compound; symmetry; case; method; remark; ⁹¹Zr dipolar hyperfine term T (A∥ = a_iso + 2T) [MHz]
monoclinic zirconium(IV) oxide; P21/c; Al-for-Zr substitution paired with a N-for-O substitution, charge +1, spin 1/2, on the O site with 3 Zr at a mean 2.09 Å, about C1 symmetry, nucleus: Zr with 7 O at 2.01 to 2.36 Å, 3.28 Å from the atom with the most spin; HSE06; "this charge is never the stable one; the isotropic part lacks core polarization"; -1.95